Calculated properties

* Au₆CuAl₂ (Fmmm, orthorhombic): r2SCAN+D3(BJ)-ATM electronic DOS in a window of about ±0.2 eV centered on the Fermi energy 0.269 states/eV per atom
* InGa₄AlSb₆ (010) surface (Cm, monoclinic), d_slab = 13.1 Å: hybrid DFT (HSE06) calculated Eg (direct) 1.620 eV